HSE06 on r2SCAN geometries predicts that an In atom (neighbours O at 2.15, 2.15, 2.17, 2.21, 2.22 and 2.44 Å; nearest metal In at 3.24 Å; 2.68 Å from the defect) at interstitial H (charge +1; as a hydroxyl; nearest metals Zn at 2.3 Å, In at 2.6 Å, In at 2.7 Å, In at 2.7 Å and Zn at 3.0 Å) in amorphous In-Ga-Zn oxide (In:Ga:Zn = 5:1:3) (remark: such values missed their lab check, which had only other elements; a learned potential made the glass) has a quadrupole coupling C_Q of ¹¹⁵In of 81 MHz and a field-gradient asymmetry η of 0.33.